Q: What does a calculation of effective masses (r²SCAN on HSE06's structure, without spin-orbit coupling) give for LiGaAl₂O₂N₂ (space group P2₁)?
A: The density-of-states mass of the electrons is 0.36 mₑ, the density-of-states mass of the holes is 2.48 mₑ, the mean hole mass is 1.19 mₑ, the electrons' least distance to the next band, among the states near their edge is 1.55 eV, the electron mass in the lightest direction is 0.34 mₑ and the electron mass in the heaviest direction is 0.40 mₑ.

Q: What does r²SCAN+rVV10 give for Sm₆MoO₁₂ (space group R-3)?
A: The density-of-states mass of the electrons is 12.37 mₑ, the density-of-states mass of the holes is 10.69 mₑ, the electrons' least distance to the next band, among the states near their edge is 0.03 eV, the electron mass in the lightest direction is 4.31 mₑ, the electron mass in the heaviest direction is 16.24 mₑ and the distance from the electrons' edge to the other spin's is 0.00 eV.